Computed values

- PrIr2Ga2 (P4/nmm), neutral Pr vacancy: r²SCAN (remark: 4f moments left out) ΔM<sub>tot</sub> per vacancy 0.00 Bohr magnetons
- Pt<sub>2</sub>Se<sub>3</sub> (R-3m), neutral Se monovacancy: r2SCAN+rVV10 ΔM<sub>tot</sub> per vacancy 0.00 Bohr magnetons
- Ca<sub>3</sub>RhSn<sub>3</sub> (C2/m), neutral Sn monovacancy: r²SCAN ΔM<sub>tot</sub> per vacancy 0.00 Bohr magnetons
- wadsleyite-type cobalt orthosilicate, neutral O monovacancy: r2SCAN+U ΔM<sub>tot</sub> per vacancy 0.00 Bohr magnetons
- Bi<sub>6</sub>WO<sub>12</sub> (R-3), neutral O monovacancy: r²SCAN ΔM<sub>tot</sub> per vacancy 0.00 Bohr magnetons
- KPt<sub>2</sub>Se<sub>3</sub> (P-3m1), neutral Se monovacancy: r²SCAN ΔM<sub>tot</sub> per vacancy 0.00 Bohr magnetons
- Ni5SnO4(BO3)2 (Pnma), neutral O vacancy: r2SCAN+U ΔM<sub>tot</sub> per vacancy 0.00 Bohr magnetons
- VSbO<sub>5</sub> (C2/c), neutral vanadium monovacancy: r2SCAN+U ΔM<sub>tot</sub> per vacancy 1 Bohr magnetons
- Zn4In2O7 (P63/mmc), neutral O vacancy: r²SCAN ΔM<sub>tot</sub> per vacancy 0.00 Bohr magnetons
- Ag2MoO4 (Fd-3m), neutral O vacancy: r²SCAN ΔM<sub>tot</sub> per vacancy 0.00 Bohr magnetons
- MgPd<sub>2</sub>Au (Fm-3m), neutral Pd monovacancy: r²SCAN ΔM<sub>tot</sub> per vacancy 0.00 Bohr magnetons
- Hf3GeN2 (P63/mmc), neutral Ge vacancy: r²SCAN ΔM<sub>tot</sub> per vacancy 0.00 Bohr magnetons
- CrTiTaO6 (P42nm), neutral O vacancy: r2SCAN+U ΔM<sub>tot</sub> per vacancy 0.00 Bohr magnetons
- Ag<sub>2</sub>CuSbTe<sub>4</sub> (I-42m), neutral Te monovacancy: r2SCAN+rVV10 ΔM<sub>tot</sub> per vacancy 0.00 Bohr magnetons
- TaNiGe (Pnma), neutral Ta vacancy: r²SCAN ΔM<sub>tot</sub> per vacancy 0.00 Bohr magnetons
- Ba2SiSe4 (P21/m), neutral Se vacancy: r2SCAN+rVV10 ΔM<sub>tot</sub> per vacancy 0.00 Bohr magnetons
- Ca<sub>4</sub>TiN<sub>4</sub> (P-1), neutral N monovacancy: r²SCAN ΔM<sub>tot</sub> per vacancy 1 Bohr magnetons
- magnesium ferrite (P4<sub>1</sub>22), neutral O monovacancy: r2SCAN+U ΔM<sub>tot</sub> per vacancy 0.00 Bohr magnetons
- Pb<sub>2</sub>Ti<sub>3</sub>O<sub>8</sub> (C2/m), neutral Ti monovacancy: r2SCAN+rVV10 ΔM<sub>tot</sub> per vacancy 0.00 Bohr magnetons
- LaMg<sub>10</sub>Pd<sub>2</sub> (Fmmm), neutral Pd monovacancy: r²SCAN ΔM<sub>tot</sub> per vacancy 0.00 Bohr magnetons
- AgZn<sub>2</sub>BO<sub>4</sub> (I-42m), neutral O monovacancy: r²SCAN ΔM<sub>tot</sub> per vacancy 0.00 Bohr magnetons
- iron(III) fluoride (Fd-3m), neutral Fe monovacancy: r2SCAN+U ΔM<sub>tot</sub> per vacancy 3.34 Bohr magnetons
- lanthanum zinc titanate (P2<sub>1</sub>/c), neutral O monovacancy: r²SCAN ΔM<sub>tot</sub> per vacancy 0.00 Bohr magnetons
- Zr<sub>4</sub>Pt<sub>2</sub>N (Fd-3m), neutral N monovacancy: r²SCAN ΔM<sub>tot</sub> per vacancy 0.00 Bohr magnetons